With EAM (force field), we obtain for Fe3Co3Ni [No. 107] (+1.2% biaxial strain in the (110) plane) an E_strain of 0.652 meV/atom and a ⟨σ∥⟩ (tension positive) of 0.672 GPa.

With MACE-MPA-0 (machine-learned potential), we obtain for Ni2MnSb [No. 221] (-2.4% biaxial strain in the (001) plane) an E_strain of 5.063 meV/atom and a ⟨σ∥⟩ (tension positive) of -2.353 GPa.

With MEAM (force field), we obtain for VPd2 [No. 71] (+2% biaxial strain in the (010) plane, other dimensions held) an E_strain of 15.37 meV/atom and a ⟨σ∥⟩ (tension positive) of 8.068 GPa.

Calculations on SnCd3STe3 [No. 156] (+1.6% biaxial strain in the (11-20) plane) with MS0 yield an E_strain of 1.912 meV/atom and a ⟨σ∥⟩ (tension positive) of 0.667 GPa.

With DFT-r2SCAN, we obtain for Pb2CdSn2S5 [No. 166] (+0.5% biaxial strain in the (0001) plane) an E_strain of 0.303 meV/atom and a ⟨σ∥⟩ (tension positive) of 0.454 GPa.

With SevenNet-0 (machine-learned potential), we obtain for CoSn2 [No. 140] (+2% uniaxial strain along [100]) an E_strain of 1.232 meV/atom and a σ (uniaxial, tension positive) of 1.012 GPa.

Calculations on Hg3Zn5S6Te2 [No. 156] (+1% uniaxial strain along [0001]) with MACE-MPA-0 (machine-learned potential) yield an E_strain of 0.608 meV/atom and a σ (uniaxial, tension positive) of 0.784 GPa.

Calculations on foordite (SnNb2O6) (+4.5% biaxial strain in the (001) plane) with DFT-r2SCAN (remark: doubtful) yield an E_strain of 33.15 meV/atom.

Calculations on GaB4AsSb4 [No. 8] (-3.6% biaxial strain in the (001) plane, other dimensions held) with PET-OMAD-S (machine-learned potential) yield an E_strain of 35.30 meV/atom and a ⟨σ∥⟩ (tension positive) of -9.149 GPa.

With DFT-r2SCAN, we obtain for CaY2ZrO6 [No. 146] (+4.5% shear strain between [0001] and [11-20]) an E_strain of 5.814 meV/atom and a shearing stress (τ) of 2.930 GPa.

With SG4, we obtain for NbP2 [No. 12] (-1% biaxial strain in the (010) plane) an E_strain of 4.387 meV/atom and a ⟨σ∥⟩ (tension positive) of -4.391 GPa.

With PET-OMat-S+D3(BJ) (machine-learned potential), we obtain for Mo2VReS8 [Imm2] (+2.4% biaxial strain in the (010) plane) an E_strain of 15.31 meV/atom and a ⟨σ∥⟩ (tension positive) of 5.821 GPa.